AuAlTe<sub>2</sub> [Ibam]
functional: r²SCAN+rVV10
calculated band gap: 1.08 eV

Pt4CuAl3 [Pbam]
functional: PBE
density: 13.12 g/cm³
cohesive energy: 5.29 eV/atom
states at Fermi level: 0.42 per eV per atom

layered LiCrO<sub>2</sub> [R-3m]
functional: HSE06
calculated band gap: 4.99 eV

wolframite InTaO<sub>4</sub>
functional: HSE06
calculated least direct gap: 5.50 eV